ruthenium oxide (RuO4) (C2/c, no. 15), at 3 GPa by r2SCAN+D3(BJ) => cell volume per atom 12.9 Å³ per atom